GeSc$_2$SeTe$_3$ (space group Imm2), (010) face, 8.7 Å film by r2SCAN -> CBM depth below vacuum 4.10 eV
rock-salt SnTe, (001) face, 6.3 Å film by PBEsol -> CBM depth below vacuum 3.41 eV [lab value: SnTe (cubic, Fm-3m): electron affinity 4.5 eV (298 K)]
HfSiC2 (space group P63mc), (11-20) surface, 8.3 Å film by PBEsol -> CBM depth below vacuum 2.83 eV
BN (space group F-43m), (110) face, 6.4 Å film by HSE06@PBE -> CBM depth below vacuum 3.78 eV [lab value: BN (cubic, F-43m): electron affinity -0.3 eV]
CdI2-type HfSe$_2$, two-dimensional crystal, 1 layer by HSE06@PBE -> CBM depth below vacuum 4.60 eV
Y$_3$C$_2$I (space group P-3m1), (11-20) face, 3.7 Å film by HSEsol -> CBM depth below vacuum 1.99 eV
BiSb3Se2Te4 (space group Cm), (010) surface, 4.2 Å film by PBEsol -> CBM depth below vacuum 3.57 eV
ordered Ga$_{0.2}$Al$_{0.8}$As (space group Cm), (010) face, 4.0 Å film by HSE06@PBE -> CBM depth below vacuum 3.43 eV